First-principles data

Q: What does DFT-r2SCAN give for Ta2VRu5B2 (P4/mbm)?
A: The calculated E_gap with SO coupling is 0.00 eV.